According to r2SCAN with HSE06's shift, amorphous Si51B34Ge15 oxide (remark: a learned potential made the glass) has a theoretical Tauc optical gap of 6.79 eV and a refractive index at 633 nm of 1.474.
According to r2SCAN with HSE06's shift, amorphous Si-Al-O (cation ratio Si:Al = 86:14) (remark: a learned potential made the glass) has a theoretical Tauc optical gap of 7.25 eV and a refractive index at 633 nm of 1.481.
According to r2SCAN with HSE06's shift, amorphous Si$_{33.5}$B$_{5.9}$O$_{30.3}$N$_{30.3}$ (remark: a learned potential made the glass) has a theoretical Tauc optical gap of 4.78 eV and a refractive index at 633 nm of 1.760.
According to r2SCAN with HSE06's shift, amorphous Si62B38 oxynitride with 42% N (remark: a learned potential made the glass) has a theoretical Tauc optical gap of 5.23 eV and a refractive index at 633 nm of 1.643.
At the r2SCAN with HSE06's shift level, amorphous Ge-Te-Ga-Se (27 at.% Te, 23 at.% Ga and 22 at.% Se, balance Ge) (remark: a learned potential made the glass; this method failed a lab check: Tauc gap, between like materials) shows a theoretical Tauc optical gap of 0.873 eV.
At the r2SCAN with HSE06's shift level, amorphous aluminum hafnium silicon oxide (Al$_{0.66}$Hf$_{0.21}$Si$_{0.13}$O$_{1.67}$) (remark: a learned potential made the glass) shows a theoretical Tauc optical gap of 6.06 eV and a refractive index at 633 nm of 1.750.
At the r2SCAN with HSE06's shift level, amorphous Se-As-Sb (31 at.% As and 29 at.% Sb, balance Se) (remark: a learned potential made the glass; this method failed a lab check: Tauc gap, between like materials) shows a theoretical Tauc optical gap of 1.05 eV.
At the r2SCAN with HSE06's shift level, amorphous yttrium hafnium aluminum oxide (Y$_{0.44}$Hf$_{0.36}$Al$_{0.2}$O$_{1.68}$) (remark: a learned potential made the glass) shows a theoretical Tauc optical gap of 5.51 eV and a refractive index at 633 nm of 1.966.
According to r2SCAN with HSE06's shift, amorphous Se-Sb (42 at.% Sb, balance Se) (remark: a learned potential made the glass; this method failed a lab check: Tauc gap, between like materials) has a theoretical Tauc optical gap of 1.30 eV.
According to r2SCAN with HSE06's shift, amorphous silicon magnesium boron oxide (Si$_{0.65}$Mg$_{0.28}$B$_{0.07}$O$_{1.685}$) (remark: a learned potential made the glass) has a theoretical Tauc optical gap of 6.41 eV and a refractive index at 633 nm of 1.530.
At the r2SCAN with HSE06's shift level, amorphous In40Ga23W19Zn18 oxide (remark: a learned potential made the glass) shows a theoretical Tauc optical gap of 3.43 eV and a refractive index at 633 nm of 2.037.
According to r2SCAN with HSE06's shift, amorphous Si73Ca18P9 oxide (remark: a learned potential made the glass) has a theoretical Tauc optical gap of 7.15 eV and a refractive index at 633 nm of 1.521.
At the r2SCAN with HSE06's shift level, amorphous Ti71Si21Ge8 oxide (remark: a learned potential made the glass) shows a theoretical Tauc optical gap of 4.26 eV and a refractive index at 633 nm of 2.109.
At the r2SCAN with HSE06's shift level, amorphous Te-Si (22 at.% Si, balance Te) (remark: a learned potential made the glass; this method failed a lab check: Tauc gap, between like materials) shows a theoretical Tauc optical gap of 0.941 eV.
At the r2SCAN with HSE06's shift level, amorphous As-Se-S (34 at.% Se and 31 at.% S, balance As) (remark: a learned potential made the glass; this method failed a lab check: Tauc gap, between like materials) shows a theoretical Tauc optical gap of 1.77 eV.
At the r2SCAN with HSE06's shift level, amorphous Te-Si-In (35 at.% Si and 12 at.% In, balance Te) (remark: a learned potential made the glass; this method failed a lab check: Tauc gap, between like materials) shows a theoretical Tauc optical gap of 1.06 eV.